formula & case & theory & summed spin population Σρ(Fe) [electrons] & summed spin population Σρ(Ga) [electrons] & summed spin population Σρ(N) [electrons] \\
\hline
gallium nitride GaN & defect pair of a Fe atom occupying a Ga lattice site and a N interstitial, charge state -1, total spin 3/2, point group approx. Cs & HSE & 3.07 & 0.05 & -0.12 \\